Task: estimate the r²SCAN+rVV10 result for BiC₃N₃H₆S₆ [P1̄].
Answer: mean Bader charge (Bi) 1.44 e, mean Bader charge (C) 0.20 e, mean Bader charge (N) -1.28 e, mean Bader charge (H) 0.46 e and mean Bader charge (S) -0.16 e

Task: estimate the r²SCAN+rVV10 result for Mg₃(TeO₃)₂Br₂ [C2/m].
Answer: hole density of states mass 6.2 m_e, effective density of valence states at 300 K 3.9e+20 per cm³ and distance to the next valence band 0.09 eV

Q: What does r2SCAN meta-GGA give for TiNb₆Pt [Amm2]?
A: The reflectance (450 nm) is 57 %, the reflectance (550 nm) is 64 %, the reflectance (633 nm) is 68 % and the reflectance (650 nm) is 69 %.

Task: estimate the r2SCAN meta-GGA result for CaGaF₆ [Fm3̄m].
Answer: absorption of a small sphere in water (400 to 700 nm) 2.3 μm²/μm³ and absorption of a small sphere in water (700 to 1350 nm) 1.3 μm²/μm³

Task: estimate the r2SCAN meta-GGA result for Sc₃Cu₄Zn₂ [C2/m].
Answer: permittivity at 633 nm (ε1) -7.0 and permittivity at 633 nm (ε2) 13

Q: What does r2SCAN meta-GGA give for Tb₃Cu₄Si₄ [Immm]?
A: The elastic constant (C11) is 224 GPa, the elastic constant (C12) is 75.6 GPa, the elastic constant (C13) is 57.6 GPa, the elastic constant (C22) is 207 GPa, the elastic constant (C23) is 51.7 GPa and the elastic constant (C33) is 234 GPa.

Task: estimate the r²SCAN+rVV10 result for RaAu₂F₁₂ [P4̄m2] (remark: elastically unstable).
Answer: density 5.41 g/cm³

Q: What does r²SCAN+U give for Ni3B7O13I [F-43c]?
A: The sizes of spin moments (with spin-orbit coupling, Ni) is 1.69 μB.